{"compound": "gaseous GaMe3(SMe2)", "system": "name: (dimethyl sulfide)trimethylgallium", "method": "PBE0-D3(BJ)//ωB97X-D3(BJ)", "remark": "not checked against measurements", "vertical ionization energy [eV]": 8.58, "adiabatic ionization energy (AIE) [eV]": 7.60, "EA_ad (anion is a loosely bound fragment complex) [eV]": 0.08}
{"compound": "Hf₂Si₂O₅N₂ (amorphous)", "system": "reaction Hf-N + NH3 → Hf-NH2 + H-N of one molecule with one Hf-N bond, mean over 3 typical bonds", "method": "r2SCAN+rVV10", "remark": "this method missed its lab check on reaction energies; a learned potential made the glass; the search is unsure in glasses with a metal; at some sites the attacked bond doesn't fully break; at some sites it includes a lasting rearrangement of the glass", "reaction energy relative to the gas-phase molecule and the pristine glass (negative = exothermic) [eV]": 0.37}
{"compound": "the intermediate in the aqueous cleavage of the Si-N bond of Si(OH)3-NHSi(CH3)3 (a cluster model of SiCN) by acid hydrolysis with H3O⁺", "system": "3 further explicit waters, etchant at 1 mol/L, associative path; at this point: adduct", "method": "ωB97M-V/SMD//B3LYP-D4", "Wiberg bond index (WBI) for the Si-N bond to the departing group": 0.48, "IAO net charge q(Si) of the central atom [e]": 1.86, "intrinsic atomic orbital (IAO) charge of the departing nitrogen [e]": -0.92}
{"compound": "interstitial F in amorphous InGaZnO₄ (cooling rate of 270 × 10¹² K/s)", "system": "at a site where it rests at charge -1 as a fluoride ion, with F bonded to Ga at 2.05 Å, Ga at 2.07 Å, Zn at 2.12 Å, Fermi level at the conduction band minimum, against ½F2", "method": "HSE06", "remark": "a learned potential made the glass; not checked against measurements; one site in one model; includes a lasting rearrangement of the glass", "formation energy in charge state -1 [eV]": -3.23}
{"compound": "reaction of [MoO₄]²⁻ with C₄H₆O₅ in water to give [MoO₂(C₄H₃O₅)(OH)]²⁻ and H₂O", "system": "ligand, in any protonation state: L-malate", "method": "ωB97M-V/SMD//B3LYP-D4 with 12 explicit outer waters", "remark": "not checked against measurements, and ωB97M-V/SMD's mean absolute error on binding constants is 1.8 log units", "base-10 logarithm of the equilibrium constant at 25 °C": 7.0, "standard Gibbs free energy of reaction at 25 °C [kJ/mol]": -40.0}
{"compound": "O2 on Se's site in free-standing monolayer InSe", "method": "rev-vdW-DF2", "charge state with the lowest formation energy at midgap EF [e]": 0.00}
{"compound": "Cl-loss channel forming SiH₂Cl⁻ in DEA to gaseous SiH₂Cl₂", "method": "B2GP-PLYP-D3(BJ)//ωB97X-D3(BJ)", "remark": "not checked against measurements", "thermochemical threshold at 0 K [eV]": 2.91}
{"compound": "gas-phase dissociative ionization e⁻ + S(OH)(OiPr) → S(OiPr)⁺ + OH + 2 e⁻", "method": "CCSD(T)//ωB97X-D3(BJ)", "remark": "not checked against measurements", "thermochemical threshold at 0 K [eV]": 11.56}
{"compound": "adsorbed N(CH₃)₂ on the Si-terminated (111) surface of C54-phase TiSi₂ at a preadsorbed Si coverage of 8.8 atoms nm⁻²", "system": "1.82 nm² cell", "method": "optB88-vdW//rev-vdW-DF2", "remark": "the same calculation in rev-vdW-DF2 missed its lab check on clean surfaces; the surface itself rearranges; the search may have missed a lower arrangement of the layer", "reaction energy to form it from the gases CH₄, NH₃ and H₂ [eV]": 1.00}
{"compound": "a-Ga₂O₃ with interstitial H", "method": "HSE06", "remark": "a learned potential made the glass; not checked against measurements; some of its traps are shallow in r2SCAN, and may ionise in a larger cell", "standard deviation across sites of the energy of a hydroxyl next to two trapped electrons relative to the hydride in charge state -1 [eV]": 0.45}
{"compound": "AbA CbC configuration of the heterobilayer formed by H-MoSTe (bottom-up atomic sequence Te/Mo/S) over MoSe₂", "system": "sites lettered from the bottom, anions in capitals, strained to a common lattice", "method": "LDA", "remark": "not checked against measurements", "VBM energy with the top-side vacuum level set to zero [eV]": -6.191, "E_CBM − E_vac (top side) [eV]": -5.279}
{"compound": "process HCl + Si(NH₂)₃(NHSiH₃) → SiH₃(NH₂) + SiCl(NH₂)₃ in the aqueous phase", "system": "undissociated molecules at 1 mol/L in pure water, no explicit solvent", "method": "DLPNO-CCSD(T)/CBS//B3LYP-D4 plus ωB97M-V/SMD solvation", "remark": "checked against only a few measurements", "Gibbs free energy of reaction at 25 °C [kJ/mol]": -42.3}
{"compound": "nickel monoaluminide", "space_group": "#221", "system": "free-standing [100] nanowire (d = 1.71 nm), 56 atoms per repeat, as Al28Ni28", "method": "r²SCAN", "bond deficit of the ideal cut normalised to the bulk bond count (r_cut = 2.97 Å) [%]": 14, "undercoordinated atom fraction (as cut, before relaxation) [%]": 50}
{"compound": "bare ruthenium(0001)", "system": "reaction Ru(C6H6)(chd) → C12H13Ru* + H* (by C-H scission; Ru(C6H6)(chd) = (benzene)(1,3-cyclohexadiene)ruthenium) at a full inhibitor layer of bis(dimethylamino)dimethylsilane (bound by SiMe2(NMe2)2 → SiC6H17N2* + ½ H2; 1.9 per nm²), less one molecule per cell,, 1.57 nm² cell", "method": "optB88-vdW//r2SCAN+rVV10", "remark": "not checked against measurements; a higher saddle may lie on the way", "ETS relative to the separated reactants [eV]": -1.40, "ΔE‡ (from the adsorbed state) [eV]": 0.28, "inhibitor-induced shift in transition-state energy (inhibited minus uninhibited surface, each at its best site) [eV]": 1.05}
{"compound": "stack of two antiparallel SnSe₂ monolayers slipping from the AbC AcB to the AbC BaC stacking sequence", "system": "at +2% biaxial strain, sites lettered from the bottom, anions in capitals", "method": "LDA", "remark": "not checked against measurements", "energy per unit length of a shear soliton (FK model) [eV/nm]": 0.945, "tensile domain wall energy γDW from the Frenkel-Kontorova model [eV/nm]": 1.513, "domain wall width w_tensile (FK model) [nm]": 3.80}
{"compound": "aqueous ligand exchange [Ga(H₂O)₆]³⁺ + C₃H₅NO₂S²⁻ → [Ga(C₃H₅NO₂S)(H₂O)₃]⁺ + 3 H₂O", "system": "ligand, in any protonation state: L-cysteinate", "method": "r2SCAN-D4/SMD//B3LYP-D4 with 12 explicit outer waters", "remark": "the same calculation in ωB97M-V/SMD missed its lab check; the method's mean absolute error on like measurements is 1.9 log units", "log K for binding at 25 °C": 14.9}
{"compound": "diamond-cubic germanium", "system": "P_Ge-Oᵢ, at the measured lattice, charge +1, atom: P with 1 O at 1.57 Å and 3 Ge at 2.38 to 2.39 Å, part of the defect", "method": "PBEsol ΔSCF on r2SCAN geometries", "remark": "such values missed their lab check, which had only other elements; one k-point can split like atoms by about 0.3 eV; less sure, as charge may have moved towards the hole", "P 2p BE shift referenced to the phosphorus-on-germanium defect with charge +1 [eV]": 0.92}
{"compound": "bare molybdenum(110)", "system": "MoO2Cl2 adsorbed on a full inhibitor layer of N,N-dimethylaniline (bound by PhNMe2 → C8H10N* + ½ H2; 2.0 per nm²), 1.54 nm² cell", "method": "transition-state theory on rev-vdW-DF2//r2SCAN+rVV10", "remark": "not checked against measurements; with estimated vibrations", "Arrhenius activation energy for molecular desorption (400 °C) [eV]": 2.53, "common logarithm of k_des in s⁻¹ for the molecularly adsorbed species leaving intact at 250 °C": -6.3, "common logarithm of k_des in s⁻¹ for the molecularly adsorbed species leaving intact at 400 °C": -0.8, "common logarithm of k_des in s⁻¹ for the molecularly adsorbed species leaving intact at 550 °C": 2.7}
{"compound": "otherwise H-terminated Si(001)-(2×1) with rebonded SB steps", "system": "reaction SiH4(g) → SiH3* + H* (dissociative adsorption) at two neighbouring rebonded atoms at a step's foot (bare Ge and bare Ge), 4.73 nm² cell", "method": "RPBE//r2SCAN+rVV10", "remark": "not checked against measurements", "adsorption energy before reaction, E(adsorbed) − E(separated) [eV]": 0.02, "E(product) − E(separated reactants) [eV]": -1.47}
{"compound": "amorphous SiO₂ surface bearing 4.1 OH groups per nm²", "system": "reaction O-H* + HfCp(NMe2)3 → O-Hf(C5H5)(NMe2)2* + HNMe2 (HfCp(NMe2)3 = (cyclopentadienyl)tris(dimethylamido)hafnium) at a full inhibitor layer of butyl(dimethylamino)dimethylsilane (bound by SiMe2(nBu)(NMe2) + H* → SiC6H15* + C2H7N; 2.1 per nm²), 1.45 nm² cell, gas at 10 Pa", "method": "transition-state theory on optB88-vdW//r2SCAN+rVV10", "remark": "not checked against measurements; an unconfirmed saddle; one patch of a glass that a learned potential made; the slab has a lower form; with estimated vibrations", "Arrhenius activation energy of the surface reaction starting from the adsorbed state at 250 °C [eV]": 0.98, "log10 of the rate constant from the adsorbed state in s⁻¹ at 250 °C": 1.5, "log10 of the reaction probability at 250 °C": -8.1}
{"compound": "the reaction SiCl3I* → SiCl3* + I* on Si-terminated tetragonal MoSi2(112)", "method": "harmonic transition-state theory on optB88-vdW//rev-vdW-DF2", "remark": "the same calculation in rev-vdW-DF2 missed its lab check on barriers", "decadic logarithm of the forward rate coefficient in s⁻¹ at 200 °C": 8.5, "decadic logarithm of the forward rate coefficient in s⁻¹ at 300 °C": 9.2, "decadic logarithm of the forward rate coefficient in s⁻¹ at 400 °C": 9.7, "log10 of the reverse reaction rate per site in s⁻¹ at unit coverages and 300 °C": -4.9, "log10 of the reactive uptake coefficient per gas-surface collision at T = 300 °C": -2.4}
{"compound": "O vacancy with 2 added H atoms near the amorphous Al₂O₃/amorphous InGaZn₄O₇ interface", "system": "0.4 Å into the amorphous Al2O3 from interface 2", "method": "HSE06", "remark": "one site in one model", "net spin moment, q = +1 [μB]": 1, "largest atomic Hirshfeld spin population, on In, charge state +1 [μB]": 0.43}
{"compound": "amorphous InGaZnO_x (In/Ga/Zn molar ratio 2/1/1)", "system": "In atom (bonded to 5 O at 2.04 to 2.27 Å), defect-free, quenched sample 6", "method": "HSE06 on r2SCAN geometries", "remark": "such values missed their lab check, which had only other elements; a learned potential made the glass", "¹¹⁵In quadrupolar coupling constant C_Q [MHz]": 208}
{"compound": "the gas-phase dissociative electron attachment e⁻ + CF3CH2OCF2CHF2 → CHF2CFOCH2CF3⁻ (as loosely held pieces) + F", "system": "parent molecule: 1,1,2,2-tetrafluoroethyl 2,2,2-trifluoroethyl ether", "method": "ωB97M-V//ωB97X-D3(BJ)", "remark": "not checked against measurements", "thermochemical threshold at 0 K [eV]": 1.95}